Calculated properties

cobalt arsenide sulfide (110) surface (Pmn21), no spin / r²SCAN / surface energy 0.94 J/m²